{"formula": "Bi₃SbS₄Te₂", "sg": "Pm, #6", "xc": "optB86b-vdW", "remark": "doubtful: the cell and its end members may not have kept one structure", "Bi₂S₂Te–Sb₂S₂Te mixing energy (R3̄m endmembers as reference) [meV per atom]": -0.373}